First-principles data

1. Ti-Ta-W-Co compound TiTaW2Co12 (space group Amm2, orthorhombic), +1.5% biaxial strain in the (001) plane: DFT (PBEsol) distance from titanium to the furthest atom in its first coordination sphere 2.551 Å, εzz (z normal to the (001) plane) -0.864 %
2. lead hafnium titanium sulfide Pb2HfTiS6 (space group Pmm2, orthorhombic), at 2 GPa: DFT (PBE) distance from titanium to the furthest atom in its first coordination sphere 2.480 Å, dilatation ΔV/V -7.575 %
3. Ti-Mo-Pt-Ni compound TiMoPt2Ni2 (space group C2/m, monoclinic), +1% biaxial strain in the (001) plane: DFT (PBE) distance from titanium to the furthest atom in its first coordination sphere 2.807 Å, εzz (z normal to the (001) plane) -1.088 %